crystal  space group  case  method  result
Pt2S2SeTe  Pm  +2.25% shear strain between [010] and [100]  HSE06+D3(BJ)  density of states within about 0.2 eV of the Fermi level 0.116 states/eV per atom; energy relative to the unstrained cell 2.020 meV/atom; shear stress 1.518 GPa
CaSn$_{2}$  P$\bar{3}$m1, No. 164  uniaxial ε_[11$\bar{2}$0] = +4.5%, ε$_{⊥}$ = 0  optPBE-vdW  lowest optical phonon at the zone centre (negative if imaginary) 104.7 cm⁻¹